With HISS, we obtain for silver on a lattice site (AgSi) in Si-I (overall spin moment 1 μB when the defect charge is 0, 2 μB when it is -1) (remark: the spin is unsure) a total mass-weighted distortion ΔQ (0/-1) of 1.68 amu^½ Å and a largest atom displacement on changing charge state, 0/-1 of 0.12 Å.
Calculations on V_O with added H near the a-HfO2/a-SiO2 interface (at a depth of 0.3 Å in amorphous HfO2 from interface 1) with r2SCAN meta-GGA (remark: one site in one model; its depth differs with its charge; the same calculation in HSE06 missed its lab check) yield a thermodynamic transition level ε(+1/-1) relative to the valence band maximum of amorphous HfO2 of 3.17 eV.
Calculations on SiH4(ads) → SiH3(ads) + H(ads) on acetylacetonate-covered Rh(111) (1.9 ligands/nm²) (1.57 nm² cell, acac: acetylacetonate) with harmonic transition-state theory on rev-vdW-DF2 (remark: this method missed its lab check on clean surfaces' barriers; an adsorbed state may be short-lived; the saddle is mainly another motion than the bond's breaking) yield a log₁₀(k_−1/s⁻¹), reverse step, per site with θ = 1 for each reacting adsorbate, T = 300 °C of -5.2.
Calculations on an O atom (bonded to 2 In and 1 Zn at 1.94 to 2.06 Å) in amorphous InGaZnO4 (cooled at 270 K/ps) (defect-free, quenched sample 2) with HSE06 on r²SCAN geometries (remark: such values missed their lab check; a learned potential made the glass) yield a ¹⁷O quadrupole coupling constant (C_Q) of 5.61 MHz.
Calculations on the reaction MoCl5 → MoCl4* + Cl* at a full inhibitor layer of butanal (bound by butanal → C4H7O* + ½ H2; 5.6 per nm²) on clean (100) surface of TiN (simulation cell cross-section 1.78 nm²) with optB88-vdW//r²SCAN+rVV10 (remark: not checked against measurements; other bonds change too; the inhibitors move aside, over an unknown barrier) yield a reaction energy from the separated reactants to the adsorbed products of -0.92 eV.
With rev-vdW-DF2 with HSE06 band edges, we obtain for N on P's site in zinc-blende AlP (F-43m) (with the pure elements as reservoirs) (remark: not checked against measurements) an energy of defect formation with the Fermi level at the gap centre of -0.28 eV and a stable charge state q at midgap EF of 0.00 e.
Calculations on the conversion of surface-bound N(CH3)2 and H2O into surface-bound HN(CH3)2 and OH on W(110) with rev-vdW-DF2 yield an O-H bond length in the transition state (breaking bond) of 0.99 Å, a N-H bond length in the transition state (forming bond) of 2.42 Å, a magnitude of the TS imaginary frequency with the slab atoms held fixed of 113 cm^-1, a net adsorbate charge at the transition state from Bader analysis of -0.49 e and a ΔZPE‡ (forward) of 0.00 eV.
Calculations on the gas-phase dissociative electron attachment e⁻ + AlCp → Al + Cp⁻ with PBE0-D3(BJ)//ωB97X-D3(BJ) (remark: not checked against measurements) yield a 0 K thermochemical limit for the reaction of 2.24 eV.
With HSE06 ΔSCF on r²SCAN+rVV10 geometries, we obtain for a Cl atom (bonded to Al, and to Al of the surface) of intact adsorbed AlMe2Cl on bare AlN (10-10) substrate (surface concentration Γ = 1.08 nm⁻²) (remark: not checked against measurements; at best metastable, as a reacted form is lower) a core-level Cl 2p3/2 binding-energy shift (relative to Cl bonded to Al in gaseous AlMe2Cl) of -0.56 eV.
Calculations on the loss of one H atom from adsorbed CH3CH(CH3)CH3 to the Al/Sc-terminated Al3Sc(111) surface, leaving CH3CH(CH2)CH3* and H* with optB88-vdW//rev-vdW-DF2 (remark: the same calculation in rev-vdW-DF2 missed its lab check) yield an energy barrier for the surface reaction from the adsorbed initial state of 1.37 eV and an apparent activation energy relative to the gas-phase reactant of 0.85 eV.
With CCSD(T)//ωB97X-D3(BJ), we obtain for the gas-phase ion-pair formation e⁻ + Al(vinyl)Cl → Al(vinyl)⁺ + Cl⁻ + e⁻ (remark: not checked against measurements) a 0 K thermochemical limit for the reaction of 7.91 eV.
Calculations on an O atom (neighbours Zn at 1.98 Å (which has 4 O), In at 2.08 Å (5 O), In at 2.16 Å (5 O), In at 2.31 Å (6 O); 2.43 Å from the defect) at interstitial H (charge 0; as H on metal; nearest metals Zn at 1.7 Å, In at 2.1 Å, In at 3.0 Å, In at 3.1 Å and In at 3.2 Å) in amorphous ternary oxide containing indium and zinc in a mole ratio of 5 to 1 with r2SCAN meta-GGA (remark: a learned potential made the glass; the structure isn't a minimum in HSE06; this form is never the stable one in HSE06) yield a s contribution to the local spin moment in the PAW sphere of 0.004 electrons and a p-projected spin density integrated over the atomic PAW sphere of 0.080 electrons.
Calculations on Ti on Zr's site in ZrO2 (P42/nmc) with r2SCAN meta-GGA (remark: this charge state isn't settled) yield a nearest-neighbour Ti–O distance, charge state -2 of 2.15 Å and a Ti off-site displacement, q = -2 of 0.01 Å.
Calculations on CCH2CH2CCCH2CHC adsorbed on Ir(111) with rev-vdW-DF2 yield an adsorbate net charge from Bader charge analysis of -0.77 e, an adsorption-induced work function shift Δφ for a surface area of 1.03 nm² per adsorbate of -1.35 eV and a harmonic ν_max of the adsorbate of 3042 cm^-1.
With r2SCAN meta-GGA, we obtain for V_O-mediated N_O diffusion in cubic Y2O3 (Ia-3, No. 206) (path: the lowest for long-range travel, charge +1) (remark: not checked against measurements) a migration barrier of 1.47 eV.
Calculations on the reaction SiClI* → SiCl* + I* on Si-terminated ZrSi2(021) (axes c < a < b) with r²SCAN+rVV10//rev-vdW-DF2 (remark: the same calculation in rev-vdW-DF2 missed its lab check) yield an energy barrier for the surface reaction from the adsorbed initial state of 0.21 eV.
With transition-state theory on HSE06-D3(BJ)//r²SCAN+rVV10 (no better than guessing on published processes), we obtain for the initial uptake of bis(ethylcyclopentadienyl)ruthenium after the inhibitor (dimethylamino)trimethylsilane (100 Pa; a layer with a one-molecule gap in each cell wherever it stays, which leaves SiOCH with none) on native copper oxide, modeled as Cu2O(100) with 5.6 bridging OH groups per nm², versus SiOCH, modeled as methylated amorphous SiO2 with 2.8 Si-CH3 and 1.4 OH groups per nm² (at 10 Pa precursor) (remark: r2SCAN+rVV10 missed its lab check on sticking probabilities; first steps on ideal surfaces, not a film's selectivity; one patch of a glass that a learned potential made; the slab may have a lower form; this approach missed its lab check on selectivity; uptake on SiOCH may be too high; uptake on oxidised Cu is rough) a log₁₀(r(oxidised Cu)/r(SiOCH)), T = 250 °C of 3.6 and a log₁₀(r(oxidised Cu)/r(SiOCH)), T = 350 °C of 2.2.
With PBE0-D3(BJ)/SMD//B3LYP-D4, we obtain for the aqueous cleavage of the Si-O bond of Si(OH)2F-OSi(OH)3 (a cluster model of SiO2) by NH3 (3 further explicit waters, etchant at 1 mol/L, an alternative to the lowest path found, associative path) (remark: this method missed its lab check) a free energy of activation ΔG_act (25 °C, max. rise from reactants or any prior minimum) of 101.7 kJ mol⁻¹.
Calculations on the gas-phase ion-pair formation e⁻ + MoMeF5 → MoF5⁻ + CH3⁺ + e⁻ with ωB97M-V//ωB97X-D3(BJ) (remark: not checked against measurements) yield a 0 K thermochemical limit for the reaction of 7.36 eV.
With DFT (PBEsol), we obtain for layered hexagonal (held flat) GaN with Y on 33.3% of the cation sites (clamped to the wurtzite phase's (0001) plane at +3% biaxial strain, one quasi-random Ga32Y16N48 cell) (remark: not checked against measurements) a cell length a of 3.499 Å and a c of 4.851 Å.
With B2GP-PLYP-D3(BJ)//ωB97X-D3(BJ), we obtain for gaseous Co(O)H2 (name: dihydridooxocobalt) (remark: not checked against measurements; the double hybrid and the other functionals disagree; a ground state's spin is unsure; spin-contaminated) an anion vertical electron detachment energy (VEDE) of 1.38 eV.
Calculations on SiH3SiH2 adsorbed on Si-terminated C49-TiSi2(021) (axes a < c < b) with rev-vdW-DF2 yield a shortest Si(adsorbate)–Si(surface) bond length of 2.30 Å, a closest Si(ads)–Ti(surf) contact of 2.83 Å, a closest H(ads)–Ti(surf) contact of 1.88 Å, a longest intra-adsorbate Si-H bond length of 1.61 Å and an internal Si-Si bond length of the adsorbate of 2.37 Å.
With one-shot HSE06 on r²SCAN+rVV10 orbitals and geometries, we obtain for a free-standing slab model of the anatase (I41/amd) TiO2 (100) surface containing 8 cation layers ((2×1) cell, 7 H2O(ads)/72 Å² on each side) (remark: the same calculation in r2SCAN+rVV10 missed its lab check) a surface energy σ (mean of both faces, relative to the crystal and free H2O at 0 K) of -0.44 J m-2 and an integral adsorption energy per H2O, starting from the uncovered film (negative for exothermic uptake) of -0.725 eV.
Calculations on a substitutional fluorine impurity (F_O) in amorphous In-Ga-Zn-O of composition In:Ga:Zn = 5:1:3 (O site originally coordinated by three In (2.07, 2.23, 2.34 Å) and one Zn (2.15 Å)) with HISS (remark: a learned potential made the glass; not checked against measurements; one site in one model; may include the glass's own relaxation; includes a lasting rearrangement of the glass) yield a (+1/-1) transition level below the conduction band of -0.85 eV.
Calculations on COOH(a) → CO(a) + OH(a) on the molybdenum (110) surface with rev-vdW-DF2 (remark: this method missed its lab check) yield an energy barrier for the surface reaction from the adsorbed initial state of 0.37 eV.
With LAK, we obtain for Ni2SbTe2 (P63/mmc) (r2SCAN structure) (remark: without dispersion, so weakly bound layers or chains may lie too far apart) an a-axis ρ₀λ figure of merit in the constant-mean-free-path approximation of 16.8 ×10⁻¹⁶ Ω m², a (ρ₀λ)_c, constant mean free path of 72.7 ×10⁻¹⁶ Ω m² and a resistivity times electron mean free path (same λ for all states, from the directional mean of the conductivity) of 22.6 ×10⁻¹⁶ Ω m².
With RPBE-D3//r²SCAN+rVV10, we obtain for C2H4/InP(110), clean surface (molecular adsorption, coverage 0.68 nm⁻²) (remark: the same calculation in r2SCAN+rVV10 missed its lab check) an adsorption energy, defined as E(adsorbate/surface) − E(surface) − E(free adsorbate) of -0.44 eV.
Calculations on the vapor-phase conversion of RuF5 and SiH2Cl2 into RuClF4 and SiH2ClF by exchange of ligands with PBE0-D3(BJ)//ωB97X-D3(BJ) (remark: not checked against measurements) yield a transition-state enthalpy relative to the free reactants at 298 K for the quartet pathway of -53.0 kJ mol⁻¹.
With HSE06 hybrid DFT, we obtain for interstitial Ti in β-Ga2O3 (C2/m) a nearest-neighbour Ti–O distance, charge state +4 of 1.82 Å, a nearest-neighbour Ti–O distance, charge state +3 of 1.88 Å and a nearest-neighbour Ti–O distance, charge state +2 of 1.86 Å.
Calculations on the gas-phase dissociative electron attachment e⁻ + MnCp(OH) → Mn(OH)⁻ + Cp with PBE0-D3(BJ)//ωB97X-D3(BJ) (remark: not checked against measurements) yield a 0 K thermochemical limit for the reaction of 2.36 eV.
Calculations on cobalt at the gallium position (CoGa) in zinc-blende GaP (F-43m, No. 216) (growth conditions chosen to minimise the dopant's formation energy, chemical potentials of -0.38 eV (Co) and -0.39 eV (Ga) referenced to the elements) with r²SCAN with HSE06 band edges (remark: not checked against measurements) yield an E_form at the VBM (q = +2) of 1.78 eV, an E_form at the VBM (q = 0) of 1.87 eV, an E_form at the VBM (q = -1) of 2.17 eV, an E_form at the VBM (q = -2) of 4.10 eV, an E_form at the VBM (q = -3) of 6.96 eV and an energy of defect formation with the Fermi level at the gap centre of 1.04 eV.
With PBEsol ΔSCF on HSE06 geometries, we obtain for an Al atom (bonded to 4 O at 1.72 to 1.78 Å; 3.4 Å from the defect's centre; 0.9 Å into the amorphous InGaZnO4 from the interface) at an O vacancy with added 2 F (charge 0; 0.5 Å into the amorphous Al2O3 from the interface) in a stack of amorphous Al2O3 on amorphous InGaZnO4 (remark: atoms' shifts narrowly missed their lab check; one small model of the interface; includes a wider rearrangement of the stack; atoms move off their sites; the frozen core made Al's shifts 12% off in test molecules; the band offset between the layers probably has the wrong sign) a ΔEB(Al 2p) referenced to the average line position inside the a-Al2O3 layer without the defect of -0.41 eV, a ΔE_init(Al 2p) relative to the mean binding energy inside defect-free a-Al2O3 of -0.21 eV and a final-state contribution to the Al 2p core-level shift relative to the mean line inside defect-free amorphous Al2O3 of -0.20 eV.